Computed values

Q: What does HSE06 give for AlBSb$_{2}$ in #160 (remark: doubtful)?
A: The calculated E$_{g}$ (direct) is 0.413 eV.

Q: What does r2SCAN give for rhombohedral BaBiO3 in R-3 (-1% uniaxial strain along [0001])?
A: The calculated band-gap energy is 0.36 eV.

Task: estimate the PBEsol result for TiWAlC in #187 (under uniaxial strain of +0.5% in the [1-100] direction).
Answer: D(E) averaged from about 0.2 eV below to about 0.2 eV above E$_{F}$ 0.530 states/eV per atom, elastic strain energy 0.267 meV per atom and applied uniaxial stress (σ > 0 for tension) 1.463 GPa

Q: What does BLYP give for CdTlSbS in #160?
A: The lowest q = 0 optical phonon frequency ν$_{opt}$ (minus sign if imaginary) is 31.75 cm-1.

Task: estimate the SevenNet-0 (machine-learned potential) result for Fe6GaMg in P4/mmm.
Answer: G$_{H}$ 38.09 GPa, Hill Young's modulus E$_{H}$ 104.4 GPa, C11 156.9 GPa, C12 122.5 GPa, C13 124.1 GPa and C33 150.2 GPa

Q: What does r2SCAN give for VCr$_{2}$Mn$_{3}$ in #123 (sheared by +2.25% between the [001] and [110] axes)?
A: The nearest-neighbor distance averaged over all atoms is 2.405 Å, the shortest Mn–neighbor distance in the first coordination shell is 2.400 Å and the longest Mn–neighbour distance in the first coordination sphere is 2.482 Å.

Q: What does BEEF-vdW give for NdS$_{3}$ in #63?
A: The net magnetic moment μ is 0.73 μB/atom.

Task: estimate the PET-OMat-S (machine-learned potential) result for CrInAl$_{2}$ in #139.
Answer: compression modulus 85 GPa